DFT results

| Crystal | Symmetry | System | Theory | Result |
|---|---|---|---|---|
| K3Ag3As2 | R-3m | temperature: 300 | Boltzmann equation in PET-MAD, on a structure that the potential relaxed and DFT didn't | direction-averaged lattice thermal conductivity at 300 K from the phonon BTE with a machine-learning interatomic potential 0.63 W/m·K; largest eigenvalue of the κ_l tensor at 300 K (MLIP + BTE) 0.66 W/m·K; lowest directional lattice thermal conductivity at 300 K from the Boltzmann transport equation with a machine-learning interatomic potential 0.58 W/m·K; lattice thermal conductivity anisotropy ratio κ_max/κ_min at 300 K (BTE, machine-learned potential) 1.13; MLIP-BTE average κ_lat at 300 K with no isotope scattering 0.63 W/m·K; mean relative phonon linewidth at 300 K (BTE, machine-learning potential) 4.83 % |
| MgNb4VO12 | P1 | - | r2SCAN+U | highest magnetic moment on any atom 2.02 μ_B; magnetic polarization J 0.00 T; ferromagnetic stabilization energy relative to the lowest competing magnetic order -7 meV per magnetic atom |
| Mg2AuTaO6 | P21/m | gap: HSE06, wavelength: 589, thickness: 500 | r2SCAN with independent particles and HSE06's gap, at long wavelengths | static refractive index in the independent-particle approximation 2.21; long-wavelength birefringence in the independent-particle approximation 0.239 |
| CdBeS2 | Pna21 | - | r2SCAN+rVV10 | lattice thermal conductivity along the a axis at 300 K from the Boltzmann transport equation with r2SCAN 7.41 W/m·K; κ_ph(300 K) parallel to b from the Peierls–Boltzmann equation at the r²SCAN level 8.62 W/m·K; c-axis phonon thermal conductivity κ_ph at T = 300 K (Boltzmann transport equation, r²SCAN meta-GGA) 7.52 W/m·K; κ-weighted median phonon MFP (r2SCAN, BTE, 300 K) 214.4 nm; isotopically pure average lattice thermal conductivity at 300 K (r2SCAN, BTE) 8.10 W/m·K; four-phonon (4ph) share of scattering among the phonons responsible for heat transport at 300 K from the Peierls–Boltzmann equation in r2SCAN 9.3 % |
| Cd5Te4S(11-23) surface | R3m | - | r2SCAN+rVV10 | E_surf 0.43 J m⁻² |
| Mg3ZnSe4 | Pmn21 | temperature: 300 | r2SCAN+rVV10 | c-axis phonon thermal conductivity κ_ph at T = 300 K (Boltzmann transport equation, r²SCAN meta-GGA) 12.29 W/m·K |
| Y4N3S | R-3m | - | r2SCAN | formation energy per atom -2.04 eV/atom |
| grossite (calcium dialuminate) | - | temperature: 300 | Boltzmann equation in PET-MAD, on a structure that the potential relaxed and DFT didn't | κ_C/(κ_P + κ_C) at 300 K (phonon BTE, ML potential) 7.88 %; 4ph share of the total scattering rate of heat-carrying phonons at 300 K (phonon BTE with an ML potential) 5.6 %; phonon mean free path at which the normalized cumulative κ_L reaches 0.5 (BTE with an MLFF, T = 300 K) 24.5 nm; lattice thermal conductivity κ_a at 300 K (Boltzmann transport, ML potential) 8.32 W/m·K; κ_ph,b (300 K, MLIP + BTE) 5.93 W/m·K; κ_L along c at 300 K (MLIP-BTE) 10.50 W/m·K |
| calcium squarate | I41/amd | - | r2SCAN | density 2.08 g cm⁻³; ΔE vs. competing phases 352 meV/atom; cohesive energy per atom 6.11 eV/atom |
| Ga2GeTe | I-42d | - | Boltzmann equation in r2SCAN+rVV10 | wave-like tunneling fraction of the lattice thermal conductivity at 300 K from the Boltzmann transport equation with r2SCAN 1.45 %; ratio of largest to smallest principal lattice thermal conductivity at 300 K from the phonon Boltzmann equation at the r²SCAN level 1.16; minimum principal component of κ_ph(300 K) from the BTE at the r²SCAN level 9.56 W/m·K; mean ratio of phonon line width to phonon frequency at 300 K (DFT-BTE, r2SCAN) 0.90 %; directionally averaged lattice thermal conductivity κ_L at 300 K from the r2SCAN phonon BTE 10.55 W/m·K |
| Ta3In | Pm-3n | - | optB86b-vdW | average volume per atom 18.5 Å^3/atom |
| TaNiP2 | Pnma | - | r2SCAN | shear elastic modulus 110 GPa; Young's modulus (Y) 278 GPa |
| KPrTe4 | P4/nbm | - | r2SCAN | formation energy per atom -1.15 eV/atom |
| Cs2HgGeTe4 | I-42m | - | r2SCAN, of the electrons alone, at long wavelengths | refractive index 2.611; birefringence δ 0.487 |
| NaCl-type barium polonide | - | - | AMSET without the carriers' screening of phonons (r2SCAN's bands fitted to HSE06's, with spin-orbit coupling) | polar optical phonon (POP) fraction of intrinsic electron scattering at 900 K 96 %; thermoelectric power factor (PF) anisotropy ratio, best/worst axis, with electron doping optimised for the best axis (AMSET, T = 900 K) 1.0; AMSET power factor at 900 K and optimal electron doping along the most favourable axis 12.4 μW/(cm K²); electrical conductivity at an electron concentration of 10¹⁹ cm⁻³ and 900 K (AMSET) 17 S/cm; electron mobility at n = 10¹⁹ cm⁻³ and 900 K (AMSET) 11 cm²/(V s) |
| La2Al17 | R-3m | - | r2SCAN | average volume per atom 18.4 Å^3/atom |